compound & case & method & shortest Ir–Ir bond [Å] & length of the longest iridium–iridium bond [Å] & length of the Ir-O bond to the adsorbed species [Å] \\
\hline
uncovered (111) face of iridium & surface Ir atom (bonded to 9 Ir, and to O of the adsorbate; 0.1 Å above the adsorbate-free surface's top heavy atom) beside intact adsorbed EtCOOH, adsorbed at a surface density of 0.98 × 10¹⁴ per cm² & r2SCAN+rVV10 & 2.71 & 2.74 & 2.13 \\